{"formula": "(010)-oriented monoclinic NiHf2Ge2 surface", "sg": "C2/m", "case": "thickness t = 7.8 Å", "xc": "HSE06 hybrid DFT", "remark": "doubtful: it includes the strain energy of another functional's geometry", "surface energy [J/m²]": 2.25}
{"formula": "NiPtBi2", "sg": "P-3m1", "case": "(11-20) surface, 6.4 Å film", "xc": "N12", "remark": "doubtful: it includes the strain energy of another functional's geometry", "surface energy [J/m²]": 0.79}